DFT results

Formula, Space group, Functional, Result, measured
La2MnIr4Ge3, P-4m2, r2SCAN, largest sphere-integrated spin magnetic moment 3.65 Bohr magnetons, -
triclinic Li4Ni3Co3O12 (lithium nickel cobalt oxide), "P-1, triclinic", r2SCAN+U, largest sphere-integrated spin magnetic moment 0.99 Bohr magnetons, -
monoclinic La2NiRhO6 (lanthanum nickel rhodium oxide), "P2_1/c, monoclinic", r2SCAN+U, largest sphere-integrated spin magnetic moment 1.65 Bohr magnetons; E(best non-AM order) − E(best AM order) -3.7 meV per magnetic atom, -
Ti3MnPt12, P4/mmm, r2SCAN, largest sphere-integrated spin magnetic moment 4.23 Bohr magnetons, -
rhombohedral intermetallic Ti4Pd2Zn, "R-3m, rhombohedral", r2SCAN, largest sphere-integrated spin magnetic moment 0.87 Bohr magnetons, -
triclinic MgNiCo2O6 (magnesium nickel cobalt oxide), "P-1, triclinic", r2SCAN+U, largest sphere-integrated spin magnetic moment 1.65 Bohr magnetons, -
tetragonal Cr2Ru5SiB2, "P4/mbm, tetragonal", r2SCAN, largest sphere-integrated spin magnetic moment 2.68 Bohr magnetons; E(best non-AM order) − E(best AM order) -248 meV per magnetic atom, -
monoclinic magnesium ferrite (MgFe2O4), "C2/m, monoclinic", r2SCAN+U, largest sphere-integrated spin magnetic moment 3.87 Bohr magnetons, "MgFe2O4 (spinel, Fd-3m): ordered moment 3.89 μB (for Fe, Fe3+ on tetrahedral A site, 14 mol% Mg on A sites, neutron diffraction)"
NaBi2OsO6, R3, r2SCAN, largest sphere-integrated spin magnetic moment 1.31 Bohr magnetons, -
tetragonal intermetallic CrAuAl2, "P4/mmm, tetragonal", r2SCAN, largest sphere-integrated spin magnetic moment 3.01 Bohr magnetons, -
rhombohedral intermetallic Ti6Al7, "R-3m, rhombohedral", r2SCAN, largest sphere-integrated spin magnetic moment 0.41 Bohr magnetons, -
tetragonal intermetallic Nb2Co2Ir, "P4/mbm, tetragonal", r2SCAN, largest sphere-integrated spin magnetic moment 1.10 Bohr magnetons; mean spin splitting ⟨ΔEs⟩ of the filled bands (topmost 1 eV) 0.068 eV; average spin splitting within 1 eV above the conduction band minimum 0.058 eV; maximum current spin polarization 17 %; E(best non-AM order) − E(best AM order) 21 meV per magnetic atom, -